Computed values

CaSiP2 [I-42d] by r2SCAN+rVV10 -> crystallographic density D<sub>x</sub> 2.53 g/cc, decomposition energy ΔE<sub>d</sub> (compound minus competing phases) 30 meV atom⁻¹, cohesive energy per atom 4.33 eV atom⁻¹